Calculated properties

## Lu(BH₄)₃ [Fm-3c]
r2SCAN meta-GGA results
mean Bader charge (Lu): 2.11 e
mean Bader charge (B): 1.81 e
mean Bader charge (H): -0.63 e

## SrLaAl₃O₇ [Cmm2]
r2SCAN meta-GGA results
mean Bader charge (Sr): 1.65 e
mean Bader charge (La): 2.22 e
mean Bader charge (Al): 2.55 e
mean Bader charge (O): -1.65 e

## Ba6TeSe4 [Cmcm]
r2SCAN+rVV10 results
mean Bader charge (Ba): 1.29 e
mean Bader charge (Te): -1.50 e
mean Bader charge (Se): -1.50 e

## LiSiF₅ [C2/c]
r2SCAN meta-GGA results
mean Bader charge (Li): 0.92 e
mean Bader charge (Si): 3.42 e
mean Bader charge (F): -0.87 e

## MgHf2Au2 [P4/mbm]
r2SCAN meta-GGA results
mean Bader charge (Mg): 1.47 e
mean Bader charge (Hf): 1.60 e
mean Bader charge (Au): -2.34 e

## Rb₂SrUTe₄ [P2/m]
r2SCAN+rVV10 results
mean Bader charge (Rb): 0.78 e
mean Bader charge (Sr): 1.47 e
mean Bader charge (U): 1.83 e
mean Bader charge (Te): -1.22 e

## Th₄Pd₁₀In₂₁ [C2/m]
r2SCAN meta-GGA results
mean Bader charge (Th): 1.62 e
mean Bader charge (Pd): -0.95 e
mean Bader charge (In): 0.15 e

## C₁₁H₂₂N₂S₄ [P2₁]
r2SCAN+rVV10 results
mean Bader charge (C): 0.12 e
mean Bader charge (H): 0.04 e
mean Bader charge (N): -1.25 e
mean Bader charge (S): 0.07 e

## Cs₂ReBr₆ [Fm-3m]
r2SCAN+rVV10 results
mean Bader charge (Cs): 0.85 e
mean Bader charge (Re): 1.49 e
mean Bader charge (Br): -0.53 e

## C₁₆H₁₀BrNO₄ [P-1]
r2SCAN+rVV10 results
mean Bader charge (C): 0.13 e
mean Bader charge (H): 0.09 e
mean Bader charge (O): -0.84 e
mean Bader charge (N): 0.37 e
mean Bader charge (Br): -0.03 e

## MgCdSe2 [P-4m2]
r2SCAN+rVV10 results
mean Bader charge (Mg): 1.65 e
mean Bader charge (Cd): 0.81 e
mean Bader charge (Se): -1.23 e

## Rb₆CaTe₄ [P6₃mc]
r2SCAN+rVV10 results
mean Bader charge (Rb): 0.77 e
mean Bader charge (Ca): 1.42 e
mean Bader charge (Te): -1.51 e

## Bi₂CuSbS₅ [Cmc2₁]
r2SCAN meta-GGA results
mean Bader charge (Bi): 1.30 e
mean Bader charge (Cu): 0.56 e
mean Bader charge (Sb): 1.23 e
mean Bader charge (S): -0.88 e

## Ba₂InAsSe₅ [Cmc2₁]
r2SCAN+rVV10 results
mean Bader charge (Ba): 1.45 e
mean Bader charge (In): 1.11 e
mean Bader charge (As): 0.65 e
mean Bader charge (Se): -0.93 e

## chalcopyrite BeSiP₂
r2SCAN meta-GGA results
mean Bader charge (Be): 1.60 e
mean Bader charge (Si): 2.14 e
mean Bader charge (P): -1.87 e

## Ti₃NiPd₃As₄ [Pm]
r2SCAN meta-GGA results
mean Bader charge (Ti): 1.47 e
mean Bader charge (Ni): -0.07 e
mean Bader charge (Pd): -0.49 e
mean Bader charge (As): -0.72 e

## ScZn₅ [C2/m]
r2SCAN meta-GGA results
mean Bader charge (Sc): 1.48 e
mean Bader charge (Zn): -0.30 e

## BaAu11Si [C2/m]
r2SCAN meta-GGA results
mean Bader charge (Ba): 1.41 e
mean Bader charge (Au): -0.22 e
mean Bader charge (Si): 0.97 e

## Co₄IrGa₅ [P4/mmm]
r2SCAN meta-GGA results
mean Bader charge (Co): -0.31 e
mean Bader charge (Ir): -0.95 e
mean Bader charge (Ga): 0.44 e

## half-Heusler LuAuSn
r2SCAN meta-GGA results
mean Bader charge (Lu): 1.73 e
mean Bader charge (Au): -1.61 e
mean Bader charge (Sn): -0.12 e

## NbWNi₆ [Pmm2]
r2SCAN meta-GGA results
mean Bader charge (Nb): 1.30 e
mean Bader charge (W): 0.82 e
mean Bader charge (Ni): -0.35 e

## HgZn₂Br₆ [C2/c]
r2SCAN+rVV10 results
mean Bader charge (Hg): 0.74 e
mean Bader charge (Zn): 1.02 e
mean Bader charge (Br): -0.46 e

## HfTi2Ni2Pd2As4 [Pm]
r2SCAN meta-GGA results
mean Bader charge (Hf): 1.75 e
mean Bader charge (Ti): 1.44 e
mean Bader charge (Ni): -0.13 e
mean Bader charge (Pd): -0.51 e
mean Bader charge (As): -0.83 e

## Y₃Ni₄Si₄ [Immm]
r2SCAN meta-GGA results
mean Bader charge (Y): 1.65 e
mean Bader charge (Ni): -0.49 e
mean Bader charge (Si): -0.75 e

## FePt₂ [P-62m]
r2SCAN meta-GGA results
mean Bader charge (Fe): 0.88 e
mean Bader charge (Pt): -0.44 e

## Cs₃IrCl₇ [P4/mbm]
r2SCAN+rVV10 results
mean Bader charge (Cs): 0.88 e
mean Bader charge (Ir): 1.27 e
mean Bader charge (Cl): -0.56 e

## SrCoIn₅ [P4/mmm]
r2SCAN meta-GGA results
mean Bader charge (Sr): 1.21 e
mean Bader charge (Co): -0.42 e
mean Bader charge (In): -0.16 e

## CuHgPaTe₃ [P2₁/m]
r2SCAN+rVV10 results
mean Bader charge (Cu): 0.14 e
mean Bader charge (Hg): -0.02 e
mean Bader charge (Pa): 1.83 e
mean Bader charge (Te): -0.65 e

## CoRh9Ir2 [P4/mmm]
r2SCAN meta-GGA results
mean Bader charge (Co): 0.48 e
mean Bader charge (Rh): -0.02 e
mean Bader charge (Ir): -0.16 e

## CoGe [C2/m]
r2SCAN meta-GGA results
mean Bader charge (Co): -0.12 e
mean Bader charge (Ge): 0.12 e

## LiMnAlH₆ [P2₁/c]
r2SCAN meta-GGA results
mean Bader charge (Li): 0.91 e
mean Bader charge (Mn): 0.65 e
mean Bader charge (Al): 2.35 e
mean Bader charge (H): -0.65 e

## TiW2 [I4/mmm]
r2SCAN meta-GGA results
mean Bader charge (Ti): 1.21 e
mean Bader charge (W): -0.61 e